Computed values

La3CoSn2 (Pnma)
functional: DFT-r2SCAN
La 5d projected DOS at the Fermi level (states/eV per La atom): 0.57
La 4f projected DOS at the Fermi level (states/eV per La atom): 0.055
Co 3d projected DOS at the Fermi level (states/eV per Co atom): 0.56
Sn 5s projected DOS at the Fermi level (states/eV per Sn atom): 0.007
Sn 5p projected DOS at the Fermi level (states/eV per Sn atom): 0.20

LaAgAuAl₂ (I4̄m2)
functional: DFT-r2SCAN
plasma frequency: 5.25 eV
rms electron group velocity at EF: 6.47 ×10⁵ m/s
product of resistivity and mean free path: 12.5 ×10⁻¹⁶ Ω m²
smallest principal plasma frequency: 5.07 eV
ωp,max: 5.59 eV
resistivity–mean free path product along the best axis: 10.8 ×10⁻¹⁶ Ω m²

FrFePO₄·6H₂O (Imm2)
functional: r²SCAN+U shifted to the HSE06 gap
refractive index extrapolated to infinite wavelength: 1.55
optical dielectric constant: 2.41
n at 589 nm: 1.57
Δn(λ → ∞): 0.009
Δn at 589 nm: 0.009
Abbe no.: 65

La3Cu4Zn7 (C2/m)
functional: DFT-r2SCAN
L* value: 83
a* value: 0.00
b*: 2
C* (CIELAB color): 2

Y₂RhPd (P4/mmm)
functional: DFT-r2SCAN
magnitude of the Pd quadrupole coupling constant: 11.8 MHz
max. NQR freq. (Pd): 3.54 MHz

HfNb₄Sb₄ (I4/m)
functional: DFT-r2SCAN
absorptive part ε2 of the interband dielectric function averaged from 800 to 2500 nm: 33

Ca₂IClF₂ (P4mm)
functional: r²SCAN+rVV10
distance between the nearest calcium and fluorine atoms: 2.30 Å
distance between the nearest calcium and chlorine atoms: 2.95 Å
distance between the nearest calcium and iodine atoms: 3.25 Å

C₂₆H₂₈N₆ (P1̄)
functional: r²SCAN+rVV10
shear modulus G: 4.1 GPa
Young's modulus E: 11.1 GPa
Poisson ratio: 0.34
crystal density: 1.27 g cm⁻³
bulk modulus B: 11.5 GPa
A^U: 13